LAK on r²SCAN geometries predicts that an In atom (bonded to 5 O; to 6 O without the defect; 2.61 Å from the defect) at an O vacancy holding one H (charge +1; as H on metal; the missing O was bonded to 2 In, 1 Ga and 1 Zn; nearest metals Zn at 2.1 Å, Ga at 2.2 Å, In at 2.6 Å, In at 2.7 Å and Ga at 3.3 Å) in low-density non-crystalline InGaZnO4 (mass density 4.75 g/cm³) (remark: such values missed their lab check, which had only other elements; a learned potential made the glass; the sign means little, as η is near 1) has a C_Q(¹¹⁵In) of 216 MHz.
HSE06 on r²SCAN geometries gives an In atom (with a share of the trapped electrons; neighbours O at 2.23, 2.24 and 2.33 Å; nearest metal Zn at 3.00 Å; 2.3 Å from the defect) at an O vacancy holding one H (charge -1; as H on metal; the missing O was bonded to 3 In and 1 Ga; nearest metals Ga at 2.3 Å, In at 2.3 Å, In at 2.4 Å, In at 2.5 Å and Zn at 3.1 Å) in amorphous multicomponent oxide with In, Ga and Zn cations in a mole ratio of 1:2:1 (remark: such values missed their lab check, which had only other elements; a learned potential made the glass; it may ionize in a larger cell; metals trap two of the electrons, and in HSE06 such forms are almost never as stable as charge +1; includes a lasting rearrangement of the glass) a C_Q(¹¹⁵In) of -288 MHz and a quadrupole asymmetry parameter η of 0.70.